Simulation summary

TiSiO₄ [No. 3] by HSE06 hybrid DFT -> calculated widest DOS gap near the Fermi level EF 5.210 eV, calculated occupied-unoccupied gap 5.210 eV
ordered InAs₀.₂₅Sb₀.₂₅P₀.₅ [No. 38] by PET-OMat-S+D3(BJ) (machine-learned potential) -> cell volume per atom 28.6 A^3/atom
Bi₂InSbTe₆ [No. 8], atomically thin sheet, 1 layer by PBE+D3(BJ) -> average nearest-neighbor distance 3.016 angstrom, height difference Δz between the highest and lowest atoms 7.467 angstrom, unit-cell edge length a 4.297 angstrom, b 7.386 angstrom
GaAl₅As₆ [No. 156], neutral Ga vacancy defect (VGa), 48-atom cell by GGA-PBE -> mean outward relaxation of the nearest neighbours around the defect -0.138 angstrom, maximum atomic displacement in the host lattice 0.150 angstrom
AlB₂N₃ [No. 44], S atom occupying a N lattice site (SN) (4-fold site), 1 in 15 by PBE+D2 -> calculated widest DOS gap near the Fermi level EF 2.275 eV, calculated occupied-unoccupied gap 0.000 eV
HfZr3O8 [Amm2], neutral O vacancy (site 3 of 6), 24-atom cell by GGA-PBEsol -> maximum atomic displacement in the host lattice 0.115 angstrom
Al2NP [P-4m2], (100) surface, 16.0 Å film by rSCAN -> electron affinity χ 4.06 eV
(001)-oriented NaBiO₂ surface [No. 15], 4.8 Å film by GGA-PBE -> VBM depth below vacuum 4.76 eV
(11-20)-oriented AuNiSb₂ surface [No. 164], 8.4 Å film by optB88-vdW (remark: doubtful) -> density of states within about 0.2 eV of the Fermi energy 0.499 states/eV per atom
TiMo, (010) thin film, about 9 Å thick ({110} on the underlying cubic axes), with Nb for the outermost Ti by GGA-PBEsol -> density of states within about 0.2 eV of the Fermi energy 0.965 states/eV per atom
(110)-oriented ordered Sn₀.₅Ge₀.₅ surface [No. 216], 4.4 Å film, hydrogen-capped by GGA-PBE -> VBM depth below vacuum 4.94 eV
(11-20)-oriented ScInAlN₃ surface [No. 156], 6.2 Å film by SevenNet-0+D3(BJ) (machine-learned potential) -> surface energy σ 2.00 J/m2
(010)-oriented ordered Mg₀.₅Zn₀.₅O surface [No. 12], 7.5 Å film by r2SCAN meta-GGA -> electron affinity χ 3.56 eV
4H-SnS₂, atomically thin sheet, 4 layers by LDA (VWN) -> calculated Eg (direct) 1.453 eV [lab value: bulk SnS2 (CdI2 type, P-3m1): smallest direct gap = 2.88 eV (single crystal, forbidden direct transitions, optical absorption)]
MnNiAl₂ [No. 123] by DFT-LDA -> density of states within about 0.2 eV of the Fermi energy 0.490 states/eV per atom, average band velocity magnitude at EF 4.037 10⁵ m/s, electron spin polarization in an energy window around EF -29.47 %, highest spin magnetic moment among all atomic sites 2.063 Bohr magnetons
(010)-oriented YGaAl₂N₄ surface [No. 12], 7.7 Å film by r2SCAN meta-GGA -> surface energy σ 2.31 J/m2
MgZnF4 [Cmmm], neutral Mg vacancy, under -2% of biaxial strain in the (001) plane ({001} on the underlying tetragonal axes), 24-atom cell, from the pure elements by WC (remark: doubtful: it includes the strain energy of another functional's geometry) -> formation enthalpy 12.05 eV
(100)-oriented CoGa₃ surface [No. 136], 9.4 Å film by GGA-PBE -> density of states within about 0.2 eV of the Fermi energy 0.553 states/eV per atom
GaB₂As₃ [No. 8], neutral As on the Ga site (AsGa), 30-atom cell by r2SCAN meta-GGA -> mean outward relaxation of the nearest neighbours around the defect 0.136 angstrom, maximum atomic displacement in the host lattice 0.201 angstrom
ordered Si₀.₆₂₅Ge₀.₃₇₅ [No. 215] by WC -> highest zone-center phonon frequency of the computed cell 470.8 1/cm, enthalpy of mixing ΔH_mix with respect to pure Fd-3m germanium and Fd-3m silicon 15.81 meV/atom
(11-20)-oriented ordered Sn₀.₂₅Si₀.₂₅Ge₀.₅ surface [No. 160], 8.2 Å film, hydrogen-capped by WC -> calculated bandgap energy 1.10 eV
(0001)-oriented hcp Pb surface [No. 194], 17.5 Å film by GGA-PBE -> WF 3.77 eV [lab value: Pb (phase not stated): work function = 4.25 eV (measured in UHV)]
ordered InAs₀.₅Sb₀.₅ [No. 156], neutral As on the Sb site (AsSb), 36-atom cell, from the pure elements by r2SCAN meta-GGA (remark: doubtful) -> formation enthalpy -0.35 eV
(11-20)-oriented SrMg₂N₂ surface [No. 164], 5.5 Å film by PET-OMAD-S (machine-learned potential) -> surface energy σ 1.47 J/m2